Calculated properties

Task: estimate the PBE0-D3(BJ)//ωB97X-D3(BJ) result for the gas-phase insertion reaction of GeH2 with Sn(CH3)4 giving Sn(GeH2CH3)(CH3)3 (remark: the same calculation in ωB97M-V missed its lab check on activation energies).
Answer: activation enthalpy at 298 K (from separated reactants, singlet path) -8.3 kJ/mol

Q: What does binary-encounter-Bethe (BEB) theory on G0W0 levels//ωB97X-D3(BJ) give for gaseous Ni(dmamp) (name: (1-dimethylamino-2-methyl-2-propoxo)nickel) (remark: not checked against measurements)?
A: The peak total electron-impact ionization cross section is 26.9 Å² and the electron energy at the peak of the ionization cross section is 82 eV.

Q: What does harmonic transition-state theory on r2SCAN+rVV10//rev-vdW-DF2 give for the reaction N2H4* → 2 NH2* on Rh(111) precovered with 1.9 (EtCp) per nm² (1.57 nm² cell) (remark: the same calculation in rev-vdW-DF2 missed its lab check on clean surfaces' barriers; the slab's lower magnetic state isn't used)?
A: The log10 of the forward rate constant in s⁻¹ (200 °C) is 8.1, the log10 of the forward rate constant in s⁻¹ (300 °C) is 8.8, the log10 of the forward rate constant in s⁻¹ (400 °C) is 9.3 and the log10 of the backward rate constant in s⁻¹ (300 °C, per site at unit coverages) is -3.6.

Task: estimate the DD-PBE0 on HSE06 geometries result for cobalt on the lanthanum site (Co(La)) in hexagonal La2O3 (charge -2, spin 1, about C1 symmetry, nucleus: La with 7 O at 2.36 to 2.74 Å and 1 Co at 3.08 Å, 3.08 Å from the atom with the most spin) (remark: hardly checked against measurements for such a metal; the isotropic part lacks core polarization).
Answer: isotropic ¹³⁹La hyperfine coupling a -3.86 MHz and axial ¹³⁹La hyperfine coupling b (A∥ = a + 2b) -0.55 MHz

Q: What does HSE06 on r2SCAN geometries give for an H atom (neighbours Zn at 1.75 Å (which has 4 O); nearest O at 2.53 and 2.64 Å; H at 0.922 Å) at an O vacancy holding two H (charge +1; as H2; the missing O was bonded to 2 Ga and 2 Zn; nearest metals Ga at 2.2 Å, Ga at 2.3 Å, Zn at 2.3 Å, Zn at 2.4 Å and Zn at 3.4 Å) in a-Ga-Zn-O (cation ratio Ga:Zn = 2:1) (remark: not checked against measurements; a learned potential made the glass; this form is never the stable one in HSE06)?
A: The isotropic ¹H hyperfine coupling is 180 MHz, the principal ¹H hyperfine value (smallest in size) is 169 MHz, the principal ¹H hyperfine value (middle in size) is 171 MHz and the principal ¹H hyperfine value (largest in size) is 201 MHz.

Task: estimate the DFT (LDA) result for wurtzite AlN co-doped with Ca (16.7% of cation sites) and Si (16.7% of cation sites) ((0001) film at -3% biaxial strain, one quasi-random Al32Ca8Si8N48 cell, uniform polarization reversal through the layered hexagonal structure) (remark: not checked against measurements).
Answer: switching barrier 593.9 meV per formula unit, energy of the reversed state relative to the start, with the dopants left in place -11.1 meV per formula unit and spontaneous polarization (half the charge switched along c) 143.6 μC/cm²

Q: What does r2SCAN-D4//rev-vdW-DF2 give for solid Sc(C12H19N2)3 (C12H19N2 has SMILES CC(C)N=C(C#CC1CC1)[N-]C(C)C) (molecular crystal, space group P-1, 2 formula units per primitive cell, hypothetical packing copied from the Ho analogue, an ordered model of a disordered crystal) (remark: the same calculation in rev-vdW-DF2 missed its lab check on differences between like compounds)?
A: The static sublimation energy (no vibrations) is 171.1 kJ/mol, the sublimation enthalpy at 298 K (estimated as the static energy minus 2RT) is 166.2 kJ/mol and the D4 dispersion part of the static sublimation energy is 128.3 kJ/mol.

Task: estimate the detailed balance with unit sticking on rev-vdW-DF2 result for AlH2[MeC(NMe)2] on the Cu(111) surface (Me-amd: N,N'-dimethylacetamidinate) (remark: this method missed its lab check on binding energies; some starts fell apart, so it may be short-lived).
Answer: log10 of the desorption rate constant in s⁻¹ (200 °C) 7.5, log10 of the desorption rate constant in s⁻¹ (300 °C) 9.6 and log10 of the desorption rate constant in s⁻¹ (400 °C) 11.0

Task: estimate the optB86b-vdW result for a parallel bilayer of MoSi2N4 sliding from AbBcBbA BcCaCcB to AbBcBbA CaAbAaC stacking (at -4% biaxial strain, sites lettered from the bottom, anions in capitals) (remark: not checked against measurements; this method probably binds layers somewhat too strongly).
Answer: interlayer binding energy 27.06 meV/Å², sliding barrier 8.35 meV per unit cell and sliding barrier per area 1.242 meV/Å²

Q: What does RPBE//rev-vdW-DF2 give for the reaction Mo(N(CH3)2)4* + H* → Mo(N(CH3)2)3* + HN(CH3)2* on Mo(321) precovered with 10.8 H per nm² (1.67 nm² cell) (remark: only an estimate, as no saddle converged)?
A: The activation barrier from the separately adsorbed reactants is 1.21 eV.

Task: estimate the PBEsol on rescaled r2SCAN geometries result for a suspended (111)-oriented film, 0.76 nm in thickness, of CoSi (P213) (12 atomic layers, unlike faces with the top one Co-terminated and cut 0.71 Å above the next Si layer, with 3 O atoms/nm² adsorbed in an ordered layer on the top face, 300 K, current along [10-1]) (remark: not checked against measurements; functionals differ widely on its moments; another spin state competes).
Answer: ballistic conductance per width 2.58 G₀/nm, ballistic conductance per cross-sectional area 0.263 ×10¹⁵ S/m², ratio to the bulk's ballistic conductance per area 3.46, ratio to the bulk's conductivity (at the same constant relaxation time) 2.12, share of the ballistic conductance in the majority spin channel 45 % and ratio to the clean film's ballistic conductance (along the same crystal direction) 0.936

Q: What does DFT (PBEsol) give for the band of the antisymmetric Si-N stretch of NH bonded to two Si (one mode per cell) at the reacting site after the step N-H* + SiHCl3 → N-SiHCl2* + HCl on β-Si3N4(0001) with 6.0 NH2/nm² and 6.0 NH/nm² (1.5 nm² cell) (remark: such values missed their lab check in r2SCAN+rVV10; the product may have lower forms)?
A: The harmonic wavenumber is 976 cm-1.